Computed values

Within rev-vdW-DF2, ScAlTe$_3$ in R3m, rhombohedral is found to have a formation energy of -0.83 eV per atom.
Within DFT (r2SCAN), NaScSiO4 in R-3 is found to have a formation energy of -3.03 eV per atom.
ScTa$_2$C$_2$ in R$\bar{3}$m, rhombohedral was studied in DFT (r2SCAN), where its formation energy equals -0.75 eV per atom.
CeCoGa5 in P4/mmm was studied in DFT (r2SCAN), where its formation energy equals -0.43 eV per atom.
CrTiN$_2$ in R$\bar{3}$m, rhombohedral was studied in DFT (PBE), where its formation energy equals -1.07 eV per atom.
G-phase Nb$_6$Ni$_{16}$Si$_7$ was studied in DFT (r2SCAN), where its formation energy equals -0.62 eV per atom.
Within DFT (r2SCAN), Ta9Ni2Os4C5 in I4/mmm is found to have a formation energy of -0.51 eV per atom.
Within DFT (PBEsol), OsO$_2$ in P2$_1$/c, monoclinic is found to have a formation energy of -0.98 eV per atom. As measured, OsO2 (P42/mnm) has a formation enthalpy of -70.4 kcal/mol (298 K).
Li$_5$BiO$_5$ in C2/m, monoclinic was studied in r2SCANh, where its formation energy equals -1.76 eV per atom.
Within DFT (r2SCAN), Li$_5$Sr$_8$In$_3$ in Pm$\bar{3}$m, cubic is found to have a formation energy of -0.24 eV per atom.
NiAl2Cl8 in C2/m was studied in r2SCAN+rVV10, where its formation energy equals -1.62 eV per atom.
Within DFT (PBE), MgZn2-type ScFe$_2$ is found to have a formation energy of -0.26 eV per atom.
Within DFT (PBE), β-CrPO$_4$ is found to have a formation energy of -2.07 eV per atom.
Within DFT (r2SCAN), LiBa$_2$PuO$_6$ in Fm$\bar{3}$m, cubic is found to have a formation energy of -2.83 eV per atom.
Within DFT (r2SCAN), Li$_4$Cu$_7$S$_7$ in P3m1, trigonal is found to have a formation energy of -0.65 eV per atom.
Within HSEsol, K$_2$NaGaAs$_2$ in Ibam, orthorhombic is found to have a formation energy of -0.58 eV per atom.
Co$_7$Al in Im$\bar{3}$m, cubic was studied in DFT (r2SCAN), where its formation energy equals -0.12 eV per atom.
Li$_2$Y$_2$Co$_{15}$ in R$\bar{3}$m, rhombohedral was studied in DFT (r2SCAN), where its formation energy equals -0.04 eV per atom.
Within hybrid DFT (HSE06), NaCuS$_2$ in C2/m, monoclinic is found to have a formation energy of -0.51 eV per atom.
LaYS$_3$ in Cmcm, orthorhombic was studied in r2SCAN+rVV10, where its formation energy equals -2.50 eV per atom.
O1-NiO$_2$ was studied in r2SCAN+U, where its formation energy equals -0.69 eV per atom.
Within DFT (PBE), CrBeB$_4$ in F$\bar{4}$3m, cubic is found to have a formation energy of 0.03 eV per atom.
Fr$_4$TlIBr$_4$ in Cm, monoclinic was studied in r2SCAN+rVV10, where its formation energy equals -1.72 eV per atom.
BiRhTe in P2$_1$3, cubic was studied in r2SCAN+D4, where its formation energy equals -0.43 eV per atom.
Ca$_3$La$_2$Fe$_3$O$_{12}$ in P$\bar{1}$, triclinic was studied in DFT (r2SCAN), where its formation energy equals -2.63 eV per atom.
Within HSEsol, CsAgPdCl6 in F-43m is found to have a formation energy of -0.85 eV per atom.
HgF$_2$ in Pmm2, orthorhombic was studied in DFT (r2SCAN), where its formation energy equals -1.54 eV per atom. Experiment gives HgF2 (Fm-3m) a formation enthalpy of -422.58 kJ/mol (298 K).
Within r2SCAN+U, Li$_4$UO$_5$ in I4/m, tetragonal is found to have a formation energy of -2.70 eV per atom. In experiments on it, the formation enthalpy is -2639.4 kJ/mol, or -2.7356 eV/atom (298.15 K, solution calorimetry).
Within r2SCAN+rVV10, Hg$_2$IBr$_3$ in R$\bar{3}$, rhombohedral is found to have a formation energy of -0.44 eV per atom.
Within r2SCAN+rVV10, B$_2$SeS in Pmn2$_1$, orthorhombic is found to have a formation energy of -0.17 eV per atom.
Within r2SCAN+U, MnFeCl$_4$ in P2$_1$2$_1$2, orthorhombic is found to have a formation energy of -1.40 eV per atom.
Ni2Ge in Pnma (no spin) was studied in DFT (r2SCAN), where its formation energy equals -0.26 eV per atom. When Ni2Ge (Pnma) is measured, the formation enthalpy is -26.3 kcal/mol (298 K).